Computed values

According to PW91, nickel cadmium aluminum carbide (Ni6CdAlC2) (P4/mmm, #123) has a density of states N(E) averaged over approximately E_F ± 0.2 eV of 0.552 states/eV per atom.

According to PBE, ordered CdS0.5Se0.5 (P3m1, #156) (uniaxial [0001] strain of +1.5%) has a computed minimum direct band gap of 0.615 eV.

At the MACE-MPA-0 (machine-learned potential) level, La2ScAl3O9 (Cmmm) shows a formation energy from the elements of -3.3 eV/atom.

According to CHGNet 0.3.0+D3(BJ) (machine-learned potential), MoSSe (P-6m2, #187) (uniaxial [1-100] strain of -0.8%) has a wavenumber of the lowest-lying optical phonon at the Brillouin zone centre (negative if imaginary) of 20.39 cm^-1.

According to PW91, intermetallic NaAu2 (Fd-3m, #227) (at p = 2.5 GPa) has a ν_VRH of 0.331, a longitudinal acoustic velocity (polycrystalline average) of 3.578 km s⁻¹, a shear sound speed (polycrystalline) of 1.797 km s⁻¹ and a Θ_D (elastic) of 219.5 K.

At the HSE06@PBE level, InBN2 (P-4m2) (+1% uniaxial strain along [110]) shows a computed minimum direct band gap of 1.764 eV.

At the PW91 level, hafnium titanium niobium nitride (HfTi2NbN4) (P4mm, #99) (+1.5% isotropic strain within the (100) plane) shows a density of states N(E) averaged over approximately E_F ± 0.2 eV of 0.411 states/eV per atom.

At the PBE level, ordered TiSi0.5Ge0.5 (C2/m, #12) (remark: without LO-TO splitting) shows a highest-frequency Γ mode without LO–TO splitting of 336 cm^-1.